When GaNbRh (#187) is calculated with r2SCAN, the V/N is 15.3 Å³ per atom. We ran r2SCAN+rVV10 on Ag4GeTe4 (#63) and found that its mean net atomic charge of Ag from Bader analysis is 0.17 e, its mean net atomic charge of Ge from Bader analysis is 0.45 e and its mean net atomic charge of Te from Bader analysis is -0.28 e. We ran r2SCAN+rVV10 on GeSSb (#52) and found that its mean net atomic charge of Ge from Bader analysis is 0.64 e, its mean net atomic charge of Sb from Bader analysis is 0.12 e and its mean net atomic charge of S from Bader analysis is -0.76 e. We ran GW (G0W0 from r2SCAN) on Li2O4Rb2Si (#2) and found that its calculated band gap is 7.22 eV. When GaNi5Si (#123) is calculated with r2SCAN, the electron occupation of the 3d subshell per nickel atom is 8.9, the centre of gravity of the occupied Ni 3d states with respect to the Fermi energy is -1.78 eV, the electron occupation of the 4s subshell per gallium atom is 1.3, the centre of gravity of the occupied Ga 4s states with respect to the Fermi energy is -7.45 eV, the electron occupation of the 4p subshell per gallium atom is 2.6 and the centre of gravity of the occupied Ga 4p states with respect to the Fermi energy is -3.92 eV. We ran r2SCAN+rVV10 on CGdI (#12) and found that its electronic density of states N(E_F) with SO coupling is 0.21 per eV per atom. When B2BiCaGaO7 (#35) is calculated with r2SCAN, the V/N is 11.0 Å³ per atom. We ran r2SCAN shifted to the HSE06 gap on Zn2(SeO3)F2 (Pnma) and found that its refractive index along the a axis at 589 nm is 1.82, its index of refraction along b at a wavelength of 589 nm is 1.86 and its index of refraction along c at a wavelength of 589 nm is 1.74.